rev-vdW-DF2 gives the CH3CH2CH adsorbate on Co(0001) a d(C_ads–Co_surf), shortest of 1.95 angstrom, a d(H_ads–Co_surf), shortest of 1.65 angstrom, a length of the longest C-H bond within the adsorbed species of 1.21 angstrom and a max. C-C bond length (adsorbate) of 1.53 angstrom.